DFT results

Formula & System & Method & Remark & Result \\
\hline
OH-terminated α-cristobalite SiO$_2$(101) with 4.9 single Si-OH groups per nm² & band of the Hf-Cl stretch of Cl bonded to Hf (the higher in wavenumber of 2 such; one mode per cell) at the reacting site after the step O-HfCl3* + N2H4 → O-HfCl2(NHNH2)* + HCl (earlier: HfCl4 binds at O-H and loses Cl as HCl), 1.6 nm² cell & r2SCAN+rVV10 & the product may have lower forms & mean bond length ⟨r⟩ of the stretching bonds 2.349 Å; Cartesian harmonic force constant k coupling the two atoms along their bond 12.6 eV/Å² \\
Si(100)-(2×1) surface made up of H–Si–Si–OH dimers with all OH groups on one side of the row & band of the Mo-O stretch of O bonded to Mo and Si (mixed with the Si-O stretch of O bonded to Mo and Si; motion of the slab's own bonds; one mode per cell) at the reacting site after the step O-H* + MoO2Cl2 → O-MoO2Cl* + HCl, 1.2 nm² cell & r2SCAN+rVV10 & the product may have lower forms & mean bond length ⟨r⟩ of the stretching bonds 1.862 Å; Cartesian harmonic force constant k coupling the two atoms along their bond 21.8 eV/Å²; band composition (share of the assigned motion) 35 % \\